| Crystal | System | Method | Result |
|---|---|---|---|
| Er-doped tetragonal (P42/nmc) ZrO<sub>2</sub> with Er on 12.5% of cation sites and compensating vacancies on 3.12% of O sites | σ = 0, single SQS configuration, Zr<sub>28</sub>Er<sub>4</sub>O<sub>62</sub> | r2SCAN+rVV10 | ⟨Z*⟩ of Er 3.98 e; ⟨Z*⟩ of Zr 5.40 e; ⟨Z*⟩ of O -2.69 e |
| Er-doped tetragonal (P42/nmc) Hf<sub>0.5</sub>Zr<sub>0.5</sub>O<sub>2</sub> with Er on 6.25% of cation sites and compensating vacancies on 1.56% of O sites | on a (111) polar-phase template at 0% epitaxial strain, in its own energetically favored orientation, one Hf<sub>15</sub>Zr<sub>15</sub>Er<sub>2</sub>O<sub>63</sub> quasirandom configuration | r2SCAN+rVV10 | ⟨Z*⟩ of Er 3.97 e; ⟨Z*⟩ of Hf 5.27 e; ⟨Z*⟩ of Zr 5.38 e; ⟨Z*⟩ of O -2.66 e |